Simulation summary

Crystal & System & Functional & Remark & Result \\
\hline
the gas-phase silylation MoOCl3 + Si2H6 → MoO(SiH3)Cl2 + SiH3Cl & - & ωB97M-V//ωB97X-D3(BJ) & not checked against measurements & reaction enthalpy ΔH$_{r}$ (298 K) -37.7 kJ/mol; Gibbs free energy of the products relative to the reactants at 100 °C and 1 bar -36.8 kJ/mol; Gibbs free energy of the products relative to the reactants at 200 °C and 1 bar -36.4 kJ/mol; Gibbs free energy of the products relative to the reactants at 300 °C and 1 bar -36.0 kJ/mol; Gibbs free energy of the products relative to the reactants at 400 °C and 1 bar -35.6 kJ/mol \\
W-substituted HfO$_{2}$ in the antipolar orthorhombic Pbca structure with 6.25% dopant and 3.12% compensating vacancies, both on the cation sublattice & unstressed, disorder represented by a single Hf$_{29}$W$_{2}$O$_{64}$ quasirandom cell & HSE06 on r2SCAN+rVV10 geometries & not checked against measurements & calculated energy gap (counting any defect levels) 4.00 eV \\
surface reaction IrH(PF$_{3}$)$_{4}$_ads → Ir(PF$_{3}$)$_{4}$_ads + H_ads on single-crystal Ir(111) & - & harmonic transition-state theory on optB88-vdW//rev-vdW-DF2 & the same calculation in rev-vdW-DF2 missed its lab check on barriers; no saddle, as the path falls straight to the products; further bonds break past the saddle & 200 °C forward rate constant, log10(k/s⁻¹) 10.2; 300 °C forward rate constant, log10(k/s⁻¹) 10.4; 400 °C forward rate constant, log10(k/s⁻¹) 10.5; log10(k$_{rev}$/s⁻¹) at 300 °C, per site at unit coverages 5.1; log10 of the probability of reaction per surface impingement from the gas at 300 °C -0.3 \\
wurtzite AlN with Ca on 8.33% of the cation sites and Hf on 8.33% of the cation sites & (0001) film at 0% biaxial strain, one quasi-random Al40Ca4Hf4N48 cell & r2SCAN+rVV10 & not checked against measurements & open-circuit LA velocity along c, v$_{L}$^D 8.90 km/s \\
SiMe2(NMe2)2 adsorbed on a free sheet of graphene & molecular adsorbate, areal density 0.77 nm⁻² & r2SCAN+rVV10 & - & E$_{def}$,surf 0.00 eV; distortion energy of the adsorbate, E$_{dist}$,ads 0.06 eV; adsorbate-slab interaction energy, excluding deformation energies -0.58 eV; nonlocal correlation contribution to the adsorption energy (dispersion) -0.41 eV \\
amorphous form of Ga$_{2}$O$_{3}$ & Ga atom (bonded to 5 O; 3.49 Å from the defect) at an O vacancy (charge 0; the missing O was bonded to 3 Ga; nearest metals Ga at 1.5 Å, Ga at 1.7 Å, Ga at 2.2 Å, Ga at 3.3 Å and Ga at 3.5 Å) & r²SCAN & such values missed their lab check; a learned potential made the glass & ⁷¹Ga C_Q -13.3 MHz; EFG asymmetry parameter η 0.54 \\
gaseous SiMe3(NHSiMe3) & name: hexamethyldisilazane (HMDS) & ωB97M-V without VV10//ωB97X-D3(BJ) & - & μ 0.48 D \\
surface reaction cyclo[CH$_{2}$CH$_{2}$CH$_{2}$CH$_{2}$CH](ads) → cyclo[CH$_{2}$CH$_{2}$CH$_{2}$CHCH](ads) + H(ads) on NiAl(110) with mixed Al/Ni termination & - & harmonic transition-state theory on optB88-vdW//rev-vdW-DF2 & the same calculation in rev-vdW-DF2 missed its lab check on barriers & 200 °C forward rate constant, log10(k/s⁻¹) 6.2; 300 °C forward rate constant, log10(k/s⁻¹) 7.3; 400 °C forward rate constant, log10(k/s⁻¹) 8.2; log10(k$_{rev}$/s⁻¹) at 300 °C, per site at unit coverages 5.3 \\
gaseous RuF(NH2) & name: amidofluororuthenium & PBE0-D3(BJ)//ωB97X-D3(BJ) & not checked against measurements & vertical IP 8.81 eV; IP_ad 8.62 eV; EA (vertical) 1.34 eV; adiabatic electron affinity EA_ad 1.41 eV; E(neutral) − E(anion) at the anion's equilibrium geometry 1.55 eV \\
a-In–Ga–Zn–O with cation ratio In:Ga:Zn = 2:2:1 & Ga atom (bonded to 4 O at 1.81 to 1.89 Å) (the lower in coupling of 2 such), pristine, quenched model 6 & LAK on r2SCAN geometries & such values missed their lab check; a learned potential made the glass & ⁷¹Ga C_Q 16.0 MHz \\
amorphous In-Ga-Zn oxide (In:Ga:Zn = 2:1:1) & In atom (with a share of the trapped electrons; neighbours O at 2.14, 2.21, 2.25 and 2.40 Å; nearest metal Ga at 2.89 Å; 1.68 Å from the defect) at an O vacancy (charge 0; the missing O was bonded to 2 In and 1 Ga; nearest metals Ga at 1.6 Å, In at 1.7 Å, In at 2.2 Å, Zn at 3.8 Å and In at 3.9 Å) & HSE06 ΔSCF on r2SCAN geometries & not checked against measurements; a learned potential made the glass & In 3d chemical shift in binding energy, referenced to the average of all In sites in the defect-free film 0.04 eV \\
surface reaction C$_{6}$H$_{6}$(ads) → cyclo[CCHCHCHCHCH](ads) + H(ads) on Ru(10$\bar{1}$5) & - & rev-vdW-DF2 & this method missed its lab check & activation energy from the adsorbed reactant 0.43 eV; transition-state energy referenced to the vapor-phase reactant -2.10 eV \\